DFT results

HSE06 hybrid DFT gives interstitial C near the interface of SiO2 on the polar faces of 4H-SiC (2.4 Å into the 4H-SiC from interface 2, the C face, (000-1), of 4H-SiC against SiO2, bonded to 2 C at charge +2, bonded to 2 C + 2 Si at charge -2) (remark: one site in one model) a net spin magnetic moment in charge state +1 of 1 μ_B, a nearest-neighbor distance of the C atom, to C, charge state +1 of 1.346 Å, a net atomic charge on the C atom from IAO population analysis, charge state +1 of -0.04 e and a max. Hirshfeld spin per atom (C, q = +1) of 0.37 μ_B.
LAK on r²SCAN geometries gives an In atom (bonded to 5 O; 2.86 Å from the defect) at interstitial H (charge +1; as a hydroxyl; nearest metals Zn at 2.3 Å, Zn at 2.3 Å, In at 2.6 Å, In at 2.9 Å and In at 3.0 Å) in a-In–Ga–Zn–O with cation ratio In:Ga:Zn = 3:1:2 (remark: such values missed their lab check, which had only other elements; a learned potential made the glass) a quadrupole coupling constant C_Q of ¹¹⁵In of -239 MHz.
harmonic transition-state theory on RPBE//rev-vdW-DF2 gives the reaction Mo(EtCp)2* → Mo(cyclo[C(CH2CH2)CHCHCHCH])(EtCp)* + H* on Mo(110) a log10(kf/s⁻¹) at 200 °C of 4.3, a log10(kf/s⁻¹) at 300 °C of 5.8, a log10(kf/s⁻¹) at 400 °C of 6.8 and a log10(k_rev/s⁻¹) at 300 °C, per site at unit coverages of 6.1.
HSE06 on r²SCAN+rVV10 geometries predicts that a free-standing (011) film of 8 cation layers cut from polar orthorhombic (Pca21) ZrO2 (polar axis c, with 1 × (NH2⁻ added on the positive face and H⁺ added on the negative face) per 38 Å² cell) (remark: not checked against measurements; sensitive to the arrangement of H; the k-mesh can miss a band edge) has an electron affinity χ of the positively poled surface, referenced to the bulk conduction band minimum of 2.28 eV and a bulk-based EA of the negatively polarized surface of 1.27 eV.
r2SCAN meta-GGA gives an O atom (bonded to 1 In, 1 Ga and 1 Zn; 2.75 Å from the defect) at interstitial H (charge -1; as H on metal; nearest metals Zn at 1.6 Å, In at 2.1 Å, Zn at 2.8 Å, In at 3.0 Å and Ga at 3.3 Å) in amorphous InGaZnO4 (a-InGaZnO4) (remark: such values missed their lab check; a learned potential made the glass; usually not the lowest form at this charge) a C_Q(¹⁷O) of 5.31 MHz and a η (EFG) of 0.16.
r²SCAN+rVV10//rev-vdW-DF2 predicts that the elementary step CH3C(C)C(CH)(CH3)O* + O* → CH3C(C)C(C)(CH3)O* + OH* on Ru(0001) (remark: not checked against measurements) has a reaction energy with each species adsorbed separately of 0.33 eV.
r²SCAN+rVV10 predicts that the reaction O-H* + Ru(dmbd)(CO)3 → O-Ru(CO)3(dmbd·H)* (Ru(dmbd)(CO)3 = tricarbonyl(2,3-dimethylbutadiene)ruthenium) at a full inhibitor layer of (dimethylamino)trimethylsilane (bound by SiMe3(NMe2) + H* → SiC3H9* + C2H7N; 0.7 per nm²) on methylated a-SiO2 representing SiOCH, with surface densities of 2.8 nm⁻² for Si-CH3 and 1.4 nm⁻² for OH (1.45 nm² periodic slab model) (remark: an unconfirmed saddle; one patch of a glass that a learned potential made; the slab may have a lower form) has a d(H–C) of the reacting pair at the TS of 1.28 Å, a d(Ru–O) of the reacting pair at the TS of 2.89 Å, a d(O–H) of the reacting pair at the TS of 1.44 Å and a d(Ru–C) of the reacting pair at the TS of 2.37 Å.
r2SCAN meta-GGA predicts that lanthanum- and gadolinium-doped Pca2_1 Hf0.5Zr0.5O2 with the two dopants on 3.12% and 3.12% of the cation sites respectively and 1.56% of the O sites vacant for charge compensation (mechanically free, single Hf15Zr15LaGdO63 SQS, monodomain, long axis as 1, polarization as 3, sign of P taken from the fluorite reference) (remark: not checked against measurements) has a stiffness tensor element c44 of 86 GPa, a stiffness tensor element c55 of 79 GPa and a stiffness tensor element c66 of 113 GPa.
r²SCAN+rVV10//rev-vdW-DF2 gives the fragmentation of adsorbed Co(CO)(NO) into Co(CO) and NO adspecies on Si-terminated CoSi2(111) (remark: the same calculation in rev-vdW-DF2 missed its lab check; the saddle has no imaginary mode on a rigid slab) an intrinsic activation energy of the surface step, from the adsorbed reactant of 0.50 eV.
RPBE//r²SCAN+rVV10 predicts that the etch step (*Si)2(*SiF)Si• + HF(g) → (*Si)2(*SiF)SiF + H(g) (the dangling bond taking F from HF) on Si(100)-(2×1) passivated with one F per dimer atom (two per dimer) (in-plane supercell area: 1.18 nm2) (remark: not checked against measurements) has an energy of reaction between the separated reactants and the separated products of 0.48 eV.
r2SCAN meta-GGA gives a Ga atom (bonded to 4 O at 1.82 to 1.90 Å) in amorphous In-Ga-Zn oxide (In:Ga:Zn = 1:4:1) (defect-free, quenched sample 2) (remark: such values missed their lab check; a learned potential made the glass) a ⁷¹Ga C_Q of 15.5 MHz and a η (EFG) of 0.72.
CCSD(T)//ωB97X-D3(BJ) gives the gas-phase dissociative electron attachment e⁻ + AlMe2(iPr) → AlMe(iPr) + CH3⁻ (remark: not checked against measurements) a thermochemical threshold at 0 K of 3.47 eV.
r²SCAN+rVV10 gives H2O adsorbed on a full inhibitor layer of benzenethiol (bound by PhSH + OH* → C6H5S* + H2O; 4.2 per nm²) on OH-terminated amorphous HfO2 (6.7 OH nm⁻²) (1.19 nm² periodic slab model) (remark: one patch of a glass that a learned potential made) a Δμ per cell on adsorption (positive for positive end outward) of 0.01 e Å, a zero-point vibrational energy correction to E_ads of 0.11 eV and an entropy of adsorption in the harmonic approximation at 250 °C and 1 bar of -153 J/(mol K).
PBEsol on HSE06 geometries predicts that a vacancy of Ge next to a vacancy of Si in zinc-blende SiGe (F-43m) (an ordered alloy, charge -1, spin 1/2, about C1 symmetry) (remark: the ground state is unsure; sensitive to the k-mesh) has an integrated spin density summed over all Ge sites of 0.55 electrons and an integrated spin density summed over all Si sites of 0.45 electrons.
LDA on r²SCAN+rVV10 geometries gives silicon substituting for aluminum at the 180-degree domain wall on (10-10) in wurtzite AlN (inversion domain boundary of zigzag IDB* type, charge state +1, wall area per defect 185 Å², wall advancing as a flat plane) (remark: not checked against measurements; uncorrected for its images' field, which can attract the wall) an energy barrier for the DW to step through the point defect, easy direction of motion of 5.837 eV, an activation energy for the domain wall to step through the defect (harder direction) of 5.981 eV, an overall activation energy for the domain wall to cross the defect, easier direction of 5.886 eV and an overall migration barrier of the domain wall past the defect in the harder direction of 5.981 eV.
r²SCAN-D4//ωB97X-D3(BJ) gives the gas-phase dissociative electron attachment e⁻ + Mo(allyl)(CO) → Mo(CO)⁻ + allyl (remark: not checked against measurements; a ground state's spin is unsure) a thermochemical threshold at 0 K of 2.03 eV.
HISS gives a nitrogen–silicon divacancy in beta-trisilicon tetranitride (P63/m) (3-coordinate N site, mean N–Si bond length 1.73 Å, spin-only moments 1 μB (charge 0) and 0 μB (charge -1), charge -1 in a higher-lying local minimum) (remark: from an extrapolated curve; such barriers missed their lab check, and real ones can be far lower) a height of the crossing point above the initial-state minimum in the configuration coordinate diagram, hole capture at q = -1 of 0.50 eV.
PBE0-D3(BJ)//ωB97X-D3(BJ) gives the process CH2FCHF(g) + e⁻ → CH2FCF(g) + H⁺(g) + 2e⁻ (parent molecule: 1,2-difluoroethyl radical) (remark: not checked against measurements) a thermochemical threshold at 0 K of 17.62 eV.
rev-vdW-DF2 gives cyclo[CH2CH2CH2CH2CH2]* on Ir(211) (remark: this method missed its lab check on binding energies) an adsorption free energy in the harmonic approximation at 200 °C and 10 Pa of 0.38 eV, an adsorption free energy in the harmonic approximation at 300 °C and 10 Pa of 0.62 eV and an adsorption free energy in the harmonic approximation at 400 °C and 10 Pa of 0.86 eV.
RPBE on rescaled rev-vdW-DF2 geometries predicts that As in place of one Ru atom 1.3 Å below the Al-terminated RuAl(100) surface (remark: the same calculation in rev-vdW-DF2 missed its lab check on pure metals; metastable, as the impurity lies over 1 eV lower away from the site) has a ΔE for host + AsH3(g) → host with As in place of one Ru + 3/2 H2(g) + Ru(s) of 1.66 eV and a segregation energy relative to the equivalent site 4.3 Å below the surface (negative if this site is favored) of 0.79 eV.
rev-vdW-DF2 gives CH3C on Mo/N-terminated β-Mo2N(001) (remark: this method missed its lab check) a formation energy with CH4(g) and H2(g) as reference states of 0.92 eV.
ωB97M-V//ωB97X-D3(BJ) gives the gas-phase dissociative electron attachment e⁻ + MoO2Cl(NMe2) → MoO2Cl⁻ + NMe2 (remark: not checked against measurements; a ground state's spin is unsure) a thermochemical threshold at 0 K of 0.97 eV.
PBEsol ΔSCF on r²SCAN geometries predicts that Si replacing B in hexagonal boron nitride (at the measured lattice, charge +1, atom: N with 3 B at 1.53 Å and 1 Si at 1.96 Å, 2.0 Å from the defect) (remark: such values missed their lab check) has a N 1s binding energy shift with respect to the pristine bulk of 2.45 eV.
r²SCAN-D4//PBE0-D3(BJ) predicts that the gas-phase reaction HfCl4 + NH3 → HfCl3(NH2) + HCl (remark: not checked against measurements) has a ΔrH(298 K) of 77.0 kJ mol⁻¹.